1. In6P5As [Pm, no. 6]: HISS calculated widest gap near the Fermi level 1.521 eV, calculated gap between filled and empty levels 1.521 eV
2. ScV4Ru5 [P4/mmm, no. 123], (110) surface, 8.5-Å-thick slab: DFT-PBEsol surface energy 2.46 J/m²
3. aluminium orthovanadate [Cmcm, no. 63]: GAM formation energy -2.13 eV per atom
4. TiS [I41md], (100) surface, 11.2 Å film: r2SCAN+D3(BJ)-ATM electron affinity 4.37 eV
5. YPt5As [P4/mmm, no. 123], Pt_As^{0} defect, supercell size: 28 atoms: r2SCAN+D3(BJ)+SOC density of states within about 0.4 eV of the Fermi level 0.401 states/eV per atom
6. MnFeCo5 [P2/m, no. 10]: DFT-HSE06 (remark: doubtful: it includes the strain energy of another functional's geometry) energy of mixing from Mn2Co5 and Fe2Co5 in the R-3m structure -3.847 meV/atom
7. IrSiTe [P21/c], (010) surface, 12.5 Å film: TASK calculated band gap 0.39 eV
8. Hf2MnB2 [P4/mbm, no. 127], (101) surface, 8.7-Å-thick slab: DFT-HSE06 (remark: doubtful: it includes the strain energy of another functional's geometry) surface energy 2.70 J/m²
9. D019 Fe3Ge, (10-11) surface, 9.0-Å-thick slab: optPBE-vdW work function 4.49 eV
10. SnGeSe4 [P-42c, no. 112]: DFT-r2SCAN electron effective mass 0.19 electron masses
11. Sc2VRh5B2 [P4/mbm], neutral Rh vacancy (4-fold site), 40-atom cell, from the pure elements: DFT-HSE06 (remark: doubtful: it includes the strain energy of another functional's geometry) formation energy 3.72 eV
12. B4C [Cm]: DFT-r2SCAN lattice constant a 8.753 Å, lattice constant b 5.595 Å, lattice constant c 5.045 Å